Simulation summary

A (010) slab of NiCoGeSi in P2$_1$/m, monoclinic (t$_{film}$ = 8.1 Å) was studied in RPBE (remark: doubtful: it includes the strain energy of another functional's geometry), where its E$_{surf}$ equals 1.75 J/m2.
A (001) slab of Sn$_4$Ni$_3$ in C2/m, monoclinic (t$_{film}$ = 5.0 Å) was studied in DFT-PBE (remark: doubtful: it includes the strain energy of another functional's geometry), where its E$_{surf}$ equals 0.98 J/m2.
A (10$\bar{1}$0) slab of delafossite RhCuO$_2$ (t$_{film}$ = 5.3 Å) was studied in SCAN (remark: doubtful: it includes the strain energy of another functional's geometry), where its E$_{surf}$ equals 1.94 J/m2.
A (001) slab of Ru$_2$ThB$_2$ in Fddd, orthorhombic (t$_{film}$ = 5.0 Å) was studied in r²SCAN+SOC (remark: doubtful: it includes the strain energy of another functional's geometry), where its E$_{surf}$ equals 2.23 J/m2.